Computed values

CoFe3N2Ni2Zn2 (space group Fmmm, #69) was studied in r²SCAN+rVV10, where its density of states within about 0.4 eV of the Fermi level equals 0.445 states/eV per atom, its spin polarisation near the Fermi level equals -51.38 % and its largest spin moment on one atom equals 2.423 μB.

CGeSi2 (space group P-4m2, #115) was studied in GGA-PBEsol, where its density of states within about 0.4 eV of the Fermi level equals 0.197 states/eV per atom.